rVV10 run on D022 Al3Ti, at 6 GPa finished: density of electronic states g(E) within roughly 0.2 eV on either side of the Fermi level = 0.419 states/eV per atom, mean carrier speed at the Fermi energy = 4.713 10⁵ m/s
r²SCAN+SOC run on CaTl3 (Pm-3m) finished: density of electronic states g(E) within roughly 0.2 eV on either side of the Fermi level = 0.472 states/eV per atom, mean carrier speed at the Fermi energy = 8.222 10⁵ m/s
PW91 run on A15 SbTa3 finished: density of electronic states g(E) within roughly 0.2 eV on either side of the Fermi level = 0.349 states/eV per atom
GGA-PBEsol run on ScCu (Pm-3m), on the lattice of YCu finished: density of electronic states g(E) within roughly 0.2 eV on either side of the Fermi level = 0.814 states/eV per atom, mean carrier speed at the Fermi energy = 4.294 10⁵ m/s, isotropically averaged Drude plasma energy = 4.658 eV, direction-averaged ρλ = 10.94 10⁻¹⁶ Ω m²
r²SCAN run on Ni2Ga3 (P-3m1), +2% biaxial strain in the (0001) plane, other dimensions held finished: density of electronic states g(E) within roughly 0.2 eV on either side of the Fermi level = 0.273 states/eV per atom, isotropically averaged Drude plasma energy = 5.359 eV, intraband plasma energy for polarisation parallel to the basal plane = 5.752 eV, c-axis Drude plasma frequency = 4.473 eV, direction-averaged ρλ = 13.86 10⁻¹⁶ Ω m², (ρλ)_ab = 12.15 10⁻¹⁶ Ω m²
LDA run on shandite Ni3S2Sn2, +1.2% uniaxial strain along [0001] finished: density of electronic states g(E) within roughly 0.2 eV on either side of the Fermi level = 0.526 states/eV per atom, ΔE vs. the undeformed cell = 1.103 meV/atom, σ (uniaxial, tension positive) = 1.716 GPa
AM05 run on hexagonal B2V, +0.75% uniaxial strain along [11-20] finished: density of electronic states g(E) within roughly 0.2 eV on either side of the Fermi level = 0.389 states/eV per atom, mean carrier speed at the Fermi energy = 5.025 10⁵ m/s, isotropically averaged Drude plasma energy = 6.161 eV, direction-averaged ρλ = 7.051 10⁻¹⁶ Ω m², ΔE vs. the undeformed cell = 0.847 meV/atom, σ (uniaxial, tension positive) = 4.878 GPa
GGA-PBEsol run on WTiC2 (P-4m2) finished: density of electronic states g(E) within roughly 0.2 eV on either side of the Fermi level = 0.445 states/eV per atom, mean carrier speed at the Fermi energy = 4.839 10⁵ m/s, isotropically averaged Drude plasma energy = 4.848 eV, intraband plasma energy for polarisation parallel to the basal plane = 5.213 eV, c-axis Drude plasma frequency = 4.021 eV, direction-averaged ρλ = 10.97 10⁻¹⁶ Ω m²
GGA-PBEsol run on B2 AlRu, +0.8% uniaxial strain along [110] finished: density of electronic states g(E) within roughly 0.2 eV on either side of the Fermi level = 0.775 states/eV per atom, mean carrier speed at the Fermi energy = 5.666 10⁵ m/s, isotropically averaged Drude plasma energy = 7.881 eV, direction-averaged ρλ = 5.500 10⁻¹⁶ Ω m², ΔE vs. the undeformed cell = 0.822 meV/atom, σ (uniaxial, tension positive) = 2.437 GPa
GGA-PBEsol run on Si4VW (P4/mmm, tetragonal) finished: density of electronic states g(E) within roughly 0.2 eV on either side of the Fermi level = 0.312 states/eV per atom, Hill shear modulus = 175.6 GPa, Young's modulus (Voigt–Reuss–Hill average) = 411.4 GPa, c11 = 346.7 GPa, c12 = 155.6 GPa, c13 = 96.82 GPa
RPBE run on Hf2Pd (I4/mmm, tetragonal) finished: density of electronic states g(E) within roughly 0.2 eV on either side of the Fermi level = 0.724 states/eV per atom, mean carrier speed at the Fermi energy = 4.095 10⁵ m/s
revTPSS run on cubic Al3Zr finished: density of electronic states g(E) within roughly 0.2 eV on either side of the Fermi level = 0.439 states/eV per atom, mean carrier speed at the Fermi energy = 7.510 10⁵ m/s
LDA run on AlB2-type ZrB2 (P6/mmm), at 5 GPa finished: density of electronic states g(E) within roughly 0.2 eV on either side of the Fermi level = 0.100 states/eV per atom
revPBE run on nickeline (NiAs) (P63/mmc), +1% biaxial strain in the (0001) plane finished: density of electronic states g(E) within roughly 0.2 eV on either side of the Fermi level = 0.677 states/eV per atom, ΔE vs. the undeformed cell = 1.734 meV/atom, direction-averaged in-plane stress σ_ip (positive for tension) = 1.819 GPa
PBE+SOC run on AlB2-type HfB2 (P6/mmm), +4.5% shear strain between [1-100] and [11-20] finished: density of electronic states g(E) within roughly 0.2 eV on either side of the Fermi level = 0.097 states/eV per atom
GGA-PBEsol run on P6Y (Pm-3m, cubic) (remark: doubtful) finished: density of electronic states g(E) within roughly 0.2 eV on either side of the Fermi level = 0.617 states/eV per atom